{"formula": "2H-copper aluminum dioxide", "sg": "P6₃/mmc", "xc": "DFT (r2SCAN)", "density [g/cm³]": 5.15, "energy above competing phases [meV/atom]": -28, "cohesive energy [eV/atom]": 5.58, "experimental value": "CuAlO2 (rhombohedral, R-3m): density 5.104 g/cm³ (X-ray)"}
{"formula": "ScGeSe₃", "sg": "Cmc2₁", "xc": "HSE06+D3", "density [g/cm³]": 5.21, "energy above competing phases [meV/atom]": 101}
{"formula": "Sr2FeTaO6", "sg": "P21/c", "xc": "r2SCAN+U", "density [g/cm³]": 6.73, "energy above competing phases [meV/atom]": -48}
{"formula": "Zr₃CN₂", "sg": "P3̄m1", "xc": "DFT (r2SCAN)", "density [g/cm³]": 7.00, "energy above competing phases [meV/atom]": 14, "cohesive energy [eV/atom]": 7.37, "states at Fermi level [per eV per atom]": 0.30}
{"formula": "copper(I) tetracyanoborate (CuBC₄N₄)", "sg": "P4̄3m", "xc": "DFT (r2SCAN)", "density [g/cm³]": 1.90, "energy above competing phases [meV/atom]": 492, "cohesive energy [eV/atom]": 5.76, "experimental value": "density 1.94 g/cm³ (experimental density, not X-ray)"}
{"formula": "Cu(NH3)Cl", "sg": "I213", "xc": "DFT (r2SCAN)", "density [g/cm³]": 2.64, "energy above competing phases [meV/atom]": 36, "cohesive energy [eV/atom]": 3.33}
{"formula": "CrB-type GaLa", "xc": "DFT (PBEsol)", "density [g/cm³]": 6.53, "states at Fermi level [per eV per atom]": 0.86}
{"formula": "Nb₆Sr₁₄O₂₉", "sg": "P1", "xc": "r2SCAN+rVV10", "density [g/cm³]": 5.23, "energy above competing phases [meV/atom]": 0, "cohesive energy [eV/atom]": 6.29}
{"formula": "Ga₃Y₂Ge", "sg": "Pmm2", "xc": "DFT (r2SCAN)", "density [g/cm³]": 6.19, "energy above competing phases [meV/atom]": -2, "cohesive energy [eV/atom]": 4.20, "states at Fermi level [per eV per atom]": 0.29}
{"formula": "SnSb₂O₅", "sg": "Pnma", "xc": "r2SCAN+rVV10", "density [g/cm³]": 6.02, "energy above competing phases [meV/atom]": 190, "cohesive energy [eV/atom]": 4.36}
{"formula": "Mn₃Fe₄P₆O₂₄", "sg": "P1̄", "xc": "r2SCAN+U", "density [g/cm³]": 3.63}
{"formula": "ordered Ga₀.₅Al₀.₅N", "sg": "Pna2₁", "xc": "rev-vdW-DF2", "density [g/cm³]": 4.67, "energy above competing phases [meV/atom]": 3}